BaSr3Cu4 (space group P3m1) by r2SCAN+rVV10 → bulk modulus B$_0$ 24 GPa
LuBe13 (space group Fm-3c) by DFT-r2SCAN → bulk modulus B$_0$ 115 GPa
Ti$_2$CrS$_6$ (space group C2/m, no. 12) by r2SCAN+rVV10 → bulk modulus B$_0$ 40 GPa
Mg3Ni2Si (space group Fd-3m) by DFT-r2SCAN → bulk modulus B$_0$ 98 GPa
AlGa$_3$Zn (space group P$\bar{1}$, no. 2) by DFT-r2SCAN → bulk modulus B$_0$ 65 GPa
Ni$_2$Co$_3$ (space group P4/mmm, no. 123) by DFT-r2SCAN → bulk modulus B$_0$ 219 GPa
NbTi$_2$C (space group C2/m, no. 12) by DFT-r2SCAN → bulk modulus B$_0$ 158 GPa
Al$_2$InF$_9$ (space group P321, no. 150) by DFT-r2SCAN → bulk modulus B$_0$ 27 GPa
Cu$_2$Bi$_2$LaO$_4$Te$_2$ (space group I4/mmm, no. 139) by r2SCAN+rVV10 → bulk modulus B$_0$ 66 GPa
NbLu$_3$O$_7$ (space group P$\bar{1}$, no. 2) by DFT-r2SCAN → bulk modulus B$_0$ 170 GPa
MoLa$_2$N$_4$ (space group P2$_1$/c, no. 14) by DFT-r2SCAN → bulk modulus B$_0$ 122 GPa
Ti2Zn2C (space group R-3m) by DFT-r2SCAN → bulk modulus B$_0$ 114 GPa